Calculated properties

| compound | symmetry | method | theoretical density [g/cc] | energy above the convex hull of competing phases [meV per atom] | cohesion energy [eV per atom] | electronic DOS g(EF) [per eV per atom] |
|---|---|---|---|---|---|---|
| Ta2Co3Si | P63/mmc | r2SCAN+rVV10 | 12.65 | 7 | 6.49 | 0.92 |